Formula & Space group & Functional & Electronic density of states near the Fermi level (within about 0.2 eV) [states/eV per atom] & Near-EF spin polarization [%] & Maximum atom-resolved spin moment [μB] \\
\hline
NpPd2Ge2 & I4/mmm & HISS & 0.480 & -17.87 & 3.848 \\